Computed values

Crystal & Space group & Functional & Result \\
\hline
BiVO(PO$_{4}$) & P-1 & r2SCAN+U shifted to the HSE06 gap & refractive index at 589 nm for light polarized nearly perpendicular to the ab plane 2.10; 589 nm refractive index along an indicatrix axis inclined at 45° to a 2.19; real part of the refractive index at 589 nm with the electric field 38° off the b axis 2.33 \\
BaErAgSe3 & Cmcm & r2SCAN+rVV10 shifted to the HSE06 gap & a-axis refractive index at 589 nm 2.80; RI at 589 nm (along b) 2.72; refractive index at 589 nm for light polarized along c 2.77 \\